r2SCAN0 gives half-Heusler niobium iron antimonide a volume of 18.1 Å³ per atom.